When La4Se3S5 [P1] is calculated with HSE, the average S nearest-neighbor distance is 2.655 angstrom.
We ran HSE on Ca3SO5 [Imm2, no. 44] and found that its average S nearest-neighbor distance is 1.710 angstrom.
When Zr2Te5S [Pm, no. 6] is calculated with r2SCAN+D3(BJ), the average S nearest-neighbor distance is 2.440 angstrom and the average Te nearest-neighbor distance is 2.811 angstrom.
When Cs2CaZn2SeS3 [Cm] is calculated with HSE, the average S nearest-neighbor distance is 2.340 angstrom and the average Se nearest-neighbor distance is 2.525 angstrom.
We ran r²SCAN on Sr2CuS2O [Immm, no. 71] and found that its average S nearest-neighbor distance is 2.216 angstrom.
We ran r²SCAN on Sr2Cu2In2Se5S [Cm, no. 8] and found that its average S nearest-neighbor distance is 2.322 angstrom and its average Se nearest-neighbor distance is 2.470 angstrom.